Q: What does G0W0@r2SCAN give for KVMoO6 (Pnma, #62)?
A: The theoretical Eg,dir − Eg (G0W0, no excitonic effects) is 0.00 eV.

Task: estimate the G0W0@r2SCAN result for vaterite lutetium borate (C2/c, #15).
Answer: theoretical Eg,dir − Eg (G0W0, no excitonic effects) 0.10 eV

Task: estimate the G0W0@r2SCAN result for LiLa2AsO6 (R-3, #148).
Answer: theoretical Eg,dir − Eg (G0W0, no excitonic effects) 0.24 eV

Q: What does G0W0@r2SCAN give for K3VO4 (potassium orthovanadate) (P21/m, #11)?
A: The theoretical Eg,dir − Eg (G0W0, no excitonic effects) is 0.05 eV.

Q: What does G0W0@r2SCAN give for AlBO3 (aluminum orthoborate) (P21/c, #14)?
A: The theoretical Eg,dir − Eg (G0W0, no excitonic effects) is 0.00 eV.

Q: What does G0W0@r2SCAN give for LuYCl6 (R3)?
A: The theoretical Eg,dir − Eg (G0W0, no excitonic effects) is 0.24 eV.

Q: What does G0W0@r2SCAN give for MgPH2Br (P2221, #17)?
A: The theoretical Eg,dir − Eg (G0W0, no excitonic effects) is 0.00 eV.

Task: estimate the G0W0@r2SCAN result for cubic CaHfF6.
Answer: theoretical Eg,dir − Eg (G0W0, no excitonic effects) 0.00 eV